Simulation summary

Within r²SCAN, a Zn atom (bonded to 3 O; 2.61 Å from the defect) at interstitial H (charge -1; as a hydroxyl; nearest metals Zn at 2.6 Å, In at 2.8 Å, Ga at 2.9 Å, Ga at 2.9 Å and In at 3.1 Å) in amorphous InGaZnO4 of low density (5.53 g/cm³) (remark: not checked against measurements; a learned potential made the glass; it may ionize in a larger cell; metals trap two of the electrons, and in HSE06 such forms are almost never as stable as charge +1; without the cell's charged background, about 0.2 eV higher per unit of positive charge; with the core hole its sign may differ) is found to have a Zn 1s XPS binding energy shift (initial-state approximation) referenced to the mean of all Zn sites in the defect-free film of 0.16 eV and a ΔEB(Zn 1s, initial state) with respect to the same site in the defect-free cell of -0.88 eV.
Within PBEsol ΔSCF on r2SCAN geometries, a defect pair of a substitutional Bi atom and a substitutional S atom in diamond cubic Si in Fd-3m (charge +1, atom: S with 3 Si at 2.30 Å, part of the defect) (remark: such values missed their lab check, which had only other elements; one k-point can split like atoms by about 0.3 eV; less sure, as charge may have moved towards the hole) is found to have a S 2p core-level shift with respect to S_Si in the 0 charge state of 0.14 eV.
Cr replacing Rh at the peak of the γ-surface path for a 1/6[11-2] displacement on (111) in cubic Rh in Fm-3m was studied in r²SCAN, where its Bader charge on Cr at the site closest to the fault plane equals 1.01 e, its dNN(Cr), site closest to fault plane equals 2.622 angstrom, its Bader charge on Cr in the bulk-like region far from the fault equals 1.02 e, its distance between Cr and its closest neighboring atom, far from the fault equals 2.667 angstrom and its relaxation volume at a bulk-like site far from the fault plane equals -0.8 Å^3.
Within PBE0-D3(BJ)//ωB97X-D3(BJ), the gas-phase dissociative ionization e⁻ + InMe(OMe) → In(OMe)⁺ + CH3 + 2 e⁻ (remark: not checked against measurements) is found to have a thermodynamic threshold (T = 0 K) of 8.83 eV.